Calculated properties

crystal & symmetry & method & mass per unit volume [g/cm^3] & E$_{hull}$ (compound itself excluded from the hull) [meV per atom] \\
\hline
palladium metaarsenate & P$\bar{3}$1m & r2SCAN & 6.15 & -22 \\